[r²SCAN+rVV10] monoclinic As4BaSr in Pm, at 300 K: median speed (heat carriers along the worst direction) = 1.2 km/s, median lifetime (heat carriers along the worst direction) = 13 ps